First-principles data

Pd5Ge (space group C2/m), (110) surface, 4.4 Å film; HISS (remark: doubtful: it includes the strain energy of another functional's geometry); γ_surf 1.3 J/m2
Y3PtIn5 (space group P-62m), (10-10) surface, 19.2 Å film; LDA (remark: doubtful: it includes the strain energy of another functional's geometry); γ_surf 1.3 J/m2
Ta2NbRu (space group Fm-3m), (110) surface, 6.8 Å film; HSE06 (remark: doubtful: it includes the strain energy of another functional's geometry); γ_surf 2.9 J/m2
LaNi2SbN (space group Cmcm), (100) surface, 7.5 Å film; BLYP; γ_surf 0.9 J/m2
Mg₂AgGaSe₄ (space group I-42m), (100) face, t_film = 11.9 Å; PET-OMat-S (machine-learned potential); γ_surf 0.6 J/m2
MoCoNi₂ (space group Cmcm), (001) face, t_film = 8.3 Å; r2SCAN+rVV10; γ_surf 2.9 J/m2
BaScAuSe₃ (space group P2₁/m), (010) face, t_film = 10.2 Å; r2SCAN+SOC (remark: doubtful: it includes the strain energy of another functional's geometry); γ_surf 0.5 J/m2
CuCd2InSe4 (space group Cm), (010) surface, 10.5 Å film; PBEsol; γ_surf 0.3 J/m2